{"compound": "bare Rh(111)", "system": "P atom (bonded to 3 Rh of the surface) of reacted PCl3 (split into P (on Rh) and 3 × Cl (on Rh)), coverage 1.01 per nm²", "method": "r2SCAN+rVV10", "remark": "other products may be lower", "closest P–Rh contact distance to the surface [Å]": 2.21, "longest P–Rh bond length to the surface [Å]": 2.29, "vertical distance above the highest heavy atom of the adsorbate-free surface [Å]": 1.7}